Calculated properties

When InPd₄Sr (space group F4̄3m) is calculated with r²SCAN, the wavelength (dip in reflectance) is 560 nm and the reflectance (dip in reflectance) is 61 %.
When AgGa6Sn (space group P-1) is calculated with r²SCAN, the wavelength (dip in reflectance) is 650 nm and the reflectance (dip in reflectance) is 79 %.
We ran r²SCAN on CdP₃ (space group Pmmn) and found that its wavelength (dip in reflectance) is 560 nm and its reflectance (dip in reflectance) is 27 %.
When GaIr₃Sc₂ (space group P6₃/mmc) is calculated with r²SCAN, the wavelength (dip in reflectance) is 560 nm and the reflectance (dip in reflectance) is 49 %.
We ran r²SCAN on SnAlMg₆ (space group P4/mmm) and found that its wavelength (dip in reflectance) is 720 nm and its reflectance (dip in reflectance) is 74 %.
We ran r²SCAN on Ti₄CN (space group P2/m) and found that its wavelength (dip in reflectance) is 400 nm and its reflectance (dip in reflectance) is 40 %.
When Mg3RhIn (space group Cmcm) is calculated with r²SCAN, the wavelength (dip in reflectance) is 480 nm and the reflectance (dip in reflectance) is 51 %.
When AlZnCu₄Hf₂ (space group P3̄m1) is calculated with r²SCAN, the wavelength (dip in reflectance) is 670 nm and the reflectance (dip in reflectance) is 45 %.